1. Rb2MoSe4 (space group P2_1/m): r2SCAN+rVV10 energy relative to competing phases 7 meV atom⁻¹
2. YCuO3 (space group P6_3/mmc): r2SCAN meta-GGA energy relative to competing phases 77 meV atom⁻¹, DOS(E_F) 0.15 per eV per atom
3. La2CoGaO6 (space group R-3): r2SCAN+U energy relative to competing phases -3 meV atom⁻¹
4. MnNi3N (space group Pm-3m): r2SCAN meta-GGA energy relative to competing phases 96 meV atom⁻¹, DOS(E_F) 0.73 per eV per atom
5. SrCuO2 (space group Cmcm): vdW-DF-cx energy relative to competing phases 18 meV atom⁻¹, DOS(E_F) 0.17 per eV per atom
6. Cs2TiN2 (space group Ibam): r2SCAN+rVV10 energy relative to competing phases 55 meV atom⁻¹
7. NbFeP (space group Pnma): r2SCAN meta-GGA energy relative to competing phases -49 meV atom⁻¹, DOS(E_F) 0.26 per eV per atom
8. TiO(SeO4) (space group P2_1/c): r2SCAN+rVV10 energy relative to competing phases 43 meV atom⁻¹